crystal; symmetry; system; theory; remark; result; expt.
hcp Ti; -; (0001)-oriented surface, d_slab = 13.9 Å; r²SCAN; doubtful: it includes the strain energy of another functional's geometry; surface energy per unit area 2.2 J/m2; Ti (P63/mmc): mean surface energy 1.7 J/m²
Tl2FeGeTe4; I-42m; -; PBEsol; -; "unit-cell edge length a 8.249 angstrom; c-axis lattice parameter 6.876 angstrom; theoretical density 7.436 g/cc; avg. NN distance rNN 2.800 angstrom; shortest interatomic contact 2.571 angstrom"; -
Nb2Sn2S5Se3; Cm; -; rev-vdW-DF2; doubtful: the average over energy may be far from the value at the Fermi level itself, and can even change the other way; density of states N(E) averaged over approximately EF ± 0.4 eV 0.367 states/eV per atom; -
TaMoS4; C2/m; sheet, 1 layer; r²SCAN+D3(BJ); -; density of states N(E) averaged over approximately EF ± 0.2 eV 0.397 states/eV per atom; -